{"compound": "GaB4P4Sb", "space_group": "Imm2", "method": "r2SCAN meta-GGA", "volume [Å³/atom]": 14.4}